Calculated properties

[PBEsol] IrCo2Pt (C2/m), +2% biaxial strain in the (001) plane, other dimensions held: mean distance to the nearest neighbour = 2.594 Å, shortest distance from Pt to its first shell of neighbours = 2.669 Å, longest distance from Pt to its first shell of neighbours = 2.699 Å